Computed values

[DFT-r2SCAN] Ta2H (ditantalum hydride) [P4_2]: formation energy = -0.1 eV/atom [lab value: Ta2H (phase not stated): formation enthalpy = -32.6 kJ/mol (single crystal, 298 K)]
[DFT-r2SCAN] Nb4Rh5As5 [I-4]: formation energy = -0.6 eV/atom
[DFT-r2SCAN] Co2MnSe4 [Fd-3m]: crystal density = 6.15 g/cm^3, cohesive energy per atom = 3.74 eV/atom
[DFT-r2SCAN] Cu2V4O11 [P-1]: crystal density = 4.03 g/cm^3, formation energy with respect to competing phases = 85 meV per atom, cohesive energy per atom = 5.46 eV/atom, D(EF) = 0.24 per eV per atom